Calculations on a two-dimensional crystal of As1 Br1 W1 (strained +2% along both in-plane axes) with rev-vdW-DF2 yield a lowest optical phonon at the zone centre (negative if imaginary) of 131.3 cm⁻¹.

With MACE-MPA-0 (machine-learned potential), we obtain for Cd1 Co1 [P-6m2, #187] a lowest optical phonon at the zone centre (negative if imaginary) of 97.42 cm⁻¹.

Calculations on Cu3 N1 Pd1 [Pm-3m, #221] with GGA-PBE yield a lowest optical phonon at the zone centre (negative if imaginary) of 130.6 cm⁻¹.

Calculations on Ge1 Ir1 Pt5 Si5 [Pm, #6] with PET-OMat-S (machine-learned potential) yield a lowest optical phonon at the zone centre (negative if imaginary) of 54.61 cm⁻¹.

With DFT-LDA, we obtain for As1 Br1 Mg2 [R3m, #160] a lowest optical phonon at the zone centre (negative if imaginary) of 45.35 cm⁻¹.

With PET-OMat-S (machine-learned potential), we obtain for Cu2Te [Fm-3m] (at 3 GPa) a lowest optical phonon at the zone centre (negative if imaginary) of 102.5 cm⁻¹.

Calculations on ordered In0.5Al0.5P0.5As0.5 [Pmm2, #25] with PET-MAD-S 1.6 (machine-learned potential) yield a lowest optical phonon at the zone centre (negative if imaginary) of 83.48 cm⁻¹.

In the lab, unstrained H2O (ice I, P63/mmc) shows an electronic permittivity of 1.72 (243 K, square of optical refractive index). With PBE+D3(BJ), we obtain for ice VIII (H2O) [I41/amd, #141] (biaxially strained by -0.5% in the (001) plane) a lowest optical phonon at the zone centre (negative if imaginary) of 195.6 cm⁻¹ and a mean electronic relative permittivity of 2.457.

With MACE-MPA-0 (machine-learned potential), we obtain for TiCoGe2Si2 [R3m] a lowest optical phonon at the zone centre (negative if imaginary) of 136.1 cm⁻¹.

With MACE-MPA-0 (machine-learned potential), we obtain for As1 Br1 Mg1 Zn1 [R3m, #160] a lowest optical phonon at the zone centre (negative if imaginary) of -57.70 cm⁻¹.

Calculations on ordered Si0.5Ge0.5 [P21/m, #11] with MACE-MPA-0 (machine-learned potential) yield a lowest optical phonon at the zone centre (negative if imaginary) of 91.77 cm⁻¹.

With MACE-MPA-0 (machine-learned potential), we obtain for Cu2 Ni1 Pt1 [R3m, #160] a lowest optical phonon at the zone centre (negative if imaginary) of 67.40 cm⁻¹.